Formula  Case  Theory  d_min(C_ads···H_surf), nonbonded [angstrom]
pyridine adsorbed on diamond(111), with one H on each top C atom  coverage 1.14 per nm², intact  r2SCAN+rVV10  2.91